DFT results

When Ni$_6$Al$_5$Ge (Cmmm) is calculated with r2SCAN+rVV10, the average DOS within approximately ±0.4 eV of the Fermi level is 0.383 states/eV per atom.
We ran r2SCAN+SOC on In3HfRh8 (P3m1) (on the lattice of Cd3HfRh8) and found that its average DOS within approximately ±0.4 eV of the Fermi level is 0.846 states/eV per atom.
When VW$_3$Se$_8$ (Pmm2) (-1.5% biaxial strain in the (010) plane, other dimensions held) is calculated with r2SCAN+D3(BJ), the average DOS within approximately ±0.4 eV of the Fermi level is 0.281 states/eV per atom, the strain energy is 6.986 meV atom⁻¹ and the average in-plane stress (tensile positive) is -3.768 GPa.
When Mo$_3$TiTe$_8$ (C2/m) (on the lattice of Zr3TiTe8) is calculated with r2SCAN+rVV10, the average DOS within approximately ±0.4 eV of the Fermi level is 0.508 states/eV per atom, the spin polarisation of the electronic states near the Fermi level is 16.83 % and the maximum spin magnetic moment on a single atom is 2.032 μ_B.
When Li$_2$RuO$_3$ (Immm) is calculated with SOGGA11, the average DOS within approximately ±0.4 eV of the Fermi level is 0.516 states/eV per atom, the spin polarisation of the electronic states near the Fermi level is -7.78 % and the maximum spin magnetic moment on a single atom is 0.757 μ_B.
When PdAg$_2$Cu$_3$Sn$_6$ (P3m1) is calculated with r2SCAN, the average DOS within approximately ±0.4 eV of the Fermi level is 0.347 states/eV per atom.
When Y$_5$Ge$_2$O$_{12}$ (C2/m) (-3.6% uniaxial strain along [100]) is calculated with MS-B86bl, the average DOS within approximately ±0.4 eV of the Fermi level is 0.682 states/eV per atom.
When Sr$_3$CaAg$_8$ (C2) (at 2 GPa) is calculated with BEEF-vdW, the average DOS within approximately ±0.4 eV of the Fermi level is 0.390 states/eV per atom.
When TiRuSi (Pnma) (-4.5% biaxial strain in the (001) plane) is calculated with LDA, the average DOS within approximately ±0.4 eV of the Fermi level is 0.562 states/eV per atom.
We ran MS2 on TaGe (Cmmm) and found that its average DOS within approximately ±0.4 eV of the Fermi level is 0.805 states/eV per atom.
When HfZrTa$_4$Mo$_2$C$_6$ (Pm) is calculated with r2SCAN-L, the average DOS within approximately ±0.4 eV of the Fermi level is 0.287 states/eV per atom.
We ran r2SCAN on In2BiSe (Fd-3m) and found that its average DOS within approximately ±0.4 eV of the Fermi level is 0.442 states/eV per atom, its Hill shear modulus is 12.77 GPa, its Young's modulus (Voigt–Reuss–Hill average) is 35.38 GPa, its highest zone-center phonon frequency of the computed cell is 123.5 cm^-1, its energy relative to the C2/m ordering is 46.94 meV atom⁻¹ and its Hill-averaged Poisson ratio is 0.385.
We ran r2SCAN on Ta$_4$ReWMnFe (Pmm2) and found that its average DOS within approximately ±0.4 eV of the Fermi level is 0.561 states/eV per atom, its spin polarisation of the electronic states near the Fermi level is 16.84 % and its maximum spin magnetic moment on a single atom is 1.798 μ_B.
We ran rev-vdW-DF2 on SnPt$_2$MoTe$_8$ (P2/m) and found that its average DOS within approximately ±0.4 eV of the Fermi level is 0.585 states/eV per atom.
We ran BLYP on Nb$_2$W$_3$TiC$_6$ (P4mm) and found that its average DOS within approximately ±0.4 eV of the Fermi level is 0.436 states/eV per atom.
When Mn2IrCo2PdAl2 (Imma) is calculated with SCAN+rVV10, the average DOS within approximately ±0.4 eV of the Fermi level is 0.414 states/eV per atom, the spin polarisation of the electronic states near the Fermi level is 23.31 % and the maximum spin magnetic moment on a single atom is 3.490 μ_B.
We ran MS1 on HfNbS$_4$ (P-3m1) (+0.8% uniaxial strain along [1-100]) and found that its average DOS within approximately ±0.4 eV of the Fermi level is 0.344 states/eV per atom.
When TaMoWReSe$_8$ (Pmm2) is calculated with LDA, the average DOS within approximately ±0.4 eV of the Fermi level is 0.415 states/eV per atom.
When ZrTiAs$_2$Se$_2$ (Imm2) is calculated with LDA (VWN), the average DOS within approximately ±0.4 eV of the Fermi level is 0.235 states/eV per atom.
We ran HSE06 on Y7Ni2TeSe (Imm2) (-0.5% uniaxial strain along [001]) (remark: doubtful: the average over energy may be far from the value at the Fermi level itself, and can even change the other way) and found that its average DOS within approximately ±0.4 eV of the Fermi level is 0.641 states/eV per atom.
When C10H12Cl2AuN4O2 (P-1) is calculated with r2SCAN+D3(BJ) (remark: doubtful: a missing or small moment may come from starting with too little spin, or none), the average DOS within approximately ±0.4 eV of the Fermi level is 0.088 states/eV per atom.
When CaTiIrAl (P4$_2$22) is calculated with PBEsol (remark: doubtful), the average DOS within approximately ±0.4 eV of the Fermi level is 0.488 states/eV per atom.
When CsCrS$_2$ (Immm) (spins ferromagnetic) is calculated with TM, the average DOS within approximately ±0.4 eV of the Fermi level is 0.524 states/eV per atom, the spin polarisation of the electronic states near the Fermi level is 73.75 % and the maximum spin magnetic moment on a single atom is 0.960 μ_B.
We ran rVV10 on TaWV2Se8 (Imm2) (spins ferromagnetic) and found that its average DOS within approximately ±0.4 eV of the Fermi level is 0.473 states/eV per atom, its spin polarisation of the electronic states near the Fermi level is -16.32 % and its maximum spin magnetic moment on a single atom is 0.959 μ_B.
We ran LDA on La$_2$SbTe (Cmme) and found that its average DOS within approximately ±0.4 eV of the Fermi level is 0.409 states/eV per atom.
When Cu$_3$Co$_4$Ni$_5$ (Pmm2) is calculated with PBEsol, the average DOS within approximately ±0.4 eV of the Fermi level is 1.317 states/eV per atom, the spin polarisation of the electronic states near the Fermi level is -63.53 % and the maximum spin magnetic moment on a single atom is 1.684 μ_B.
When Zr2Pt2Te3Se5 (Pm) (+1.6% uniaxial strain along [010], other dimensions held) is calculated with rev-vdW-DF2, the average DOS within approximately ±0.4 eV of the Fermi level is 0.262 states/eV per atom, the strain energy is 2.119 meV atom⁻¹ and the axial stress under uniaxial loading (tensile positive) is 1.758 GPa.
When CuSbF$_6$ (P-31c) is calculated with MS0, the average DOS within approximately ±0.4 eV of the Fermi level is 0.512 states/eV per atom.
We ran rVV10 on ScPd$_3$ (Pm-3m) (on the lattice of CmPd3) and found that its average DOS within approximately ±0.4 eV of the Fermi level is 0.768 states/eV per atom.
When MnRu$_4$Ge$_3$ (I4/mmm) is calculated with WC, the average DOS within approximately ±0.4 eV of the Fermi level is 0.470 states/eV per atom and the maximum spin magnetic moment on a single atom is 2.987 μ_B.
When UAuSb2 (P4/nmm) (+3% biaxial strain in the (001) plane) is calculated with r2SCAN, the average DOS within approximately ±0.4 eV of the Fermi level is 0.815 states/eV per atom and the maximum spin magnetic moment on a single atom is 2.465 μ_B.
We ran HISS on ε-Co (P4$_1$32) (-3.6% biaxial strain in the (001) plane) (remark: doubtful: the cells may be in different spin or electronic states, so their differences needn't come from the stated change) and found that its average DOS within approximately ±0.4 eV of the Fermi level is 0.223 states/eV per atom, its spin polarisation of the electronic states near the Fermi level is -26.35 % and its maximum spin magnetic moment on a single atom is 2.009 μ_B. When unstrained Co (P63/mmc) is measured, the ordered moment is 1.72 μB (for Co, 0 K, neutron diffraction).